Computed values

- ordered Na₀.₅Li₀.₅I (Pmc2₁): r2SCAN+rVV10 calculated min. direct gap 4.53 eV
- Cl6 Mg1 Te1 (R-3): r2SCAN+rVV10 calculated min. direct gap 3.58 eV
- In2AlAsTe3 (Pm): hybrid DFT (HSE06) calculated min. direct gap 0.88 eV, D_calc 5.19 g/cm³, formation energy with respect to competing phases 31 meV per atom
- Cu1 Lu1 S2 (Pnma): hybrid DFT (HSE06) calculated min. direct gap 2.78 eV